Computed values

[rev-vdW-DF2] bare Cu(111), ordered monolayer of the phosphonic acid C4H11O3P (R-PO(OH)2 → RPO3* + H2, R = butyl), 5.21 molecules per nm², 2 per cell (remark: this kind of calculation missed its lab check; such changes were mostly too negative; includes a rearrangement of the surface; without spin, though the layer may be magnetic): WF shift vs. uncoated substrate = -0.54 eV